Q: What does DFT-r2SCAN give for Te (tellurium) [Pmma, no. 51]?
A: The density of states within about 0.2 eV of the Fermi level is 0.529 states/eV per atom and the energy relative to the C2/m structure is 6.72 meV/atom.

Q: What does DFT-r2SCAN give for TiCoNiSi6 [P3m1, no. 156] (+4.5% shear strain between [0001] and [11-20])?
A: The density of states within about 0.2 eV of the Fermi level is 0.226 states/eV per atom.

Task: estimate the DFT-PBE result for PbAl2SnO6 [P-3m1, no. 164] (on the lattice of PbAl2TiO6).
Answer: density of states within about 0.2 eV of the Fermi level 0.143 states/eV per atom

Task: estimate the DFT-PBEsol result for Hg2SnSe2Te [Imm2, no. 44].
Answer: density of states within about 0.2 eV of the Fermi level 0.297 states/eV per atom

Q: What does DFT-PBE give for Mg2AuIn [Pmm2, no. 25] (+2% biaxial strain in the (010) plane, other dimensions held)?
A: The density of states within about 0.2 eV of the Fermi level is 0.347 states/eV per atom, the mean Fermi velocity is 9.844 10⁵ m/s and the mean in-plane stress, positive in tension is 1.855 GPa.

Q: What does DFT (LDA) give for a 2D sheet of MoSTe (on the lattice of HfSTe) (remark: doubtful)?
A: The density of states within about 0.2 eV of the Fermi level is 0.596 states/eV per atom.

Task: estimate the DFT-PBEsol result for TaPtSi2 [Pmn2_1, no. 31].
Answer: density of states within about 0.2 eV of the Fermi level 0.648 states/eV per atom

Q: What does DFT-PBE give for WTi3 [P2/m, no. 10]?
A: The density of states within about 0.2 eV of the Fermi level is 1.427 states/eV per atom and the mean Fermi velocity is 2.276 10⁵ m/s.